Calculated properties

Calculations on a sheet of Nb7S12 (space group C2/m) (1 layer) with vdW-DF3-opt2 yield a density of states N(E) averaged over approximately E_F ± 0.2 eV of 0.568 states/eV per atom.
With DFT (PBEsol), we obtain for a film with its surfaces parallel to the (11-20) planes of TiAuAl (about 9 Å thick) a density of states N(E) averaged over approximately E_F ± 0.2 eV of 0.978 states/eV per atom.
Calculations on a film with its surfaces parallel to the (100) planes of YMnPdSi2 (about 8 Å thick, with Fe for the outermost Mn) with DFT (PBEsol) (remark: doubtful) yield a density of states N(E) averaged over approximately E_F ± 0.2 eV of 0.644 states/eV per atom, a spin polarization near E_F of 12.15 % and a maximum local spin moment of 2.399 μ_B.
Calculations on the (010) Pd5Au surface (space group #12) (4.1 Å film) with hybrid DFT (HSE06) (remark: doubtful) yield a density of states N(E) averaged over approximately E_F ± 0.2 eV of 0.878 states/eV per atom.